DFT results

Within PBEsol, Si: the Si(001) surface with 2 As and 4 H added, structure 719ee2 is found to have a relative energy (starting structure = 0) of -0.74 eV.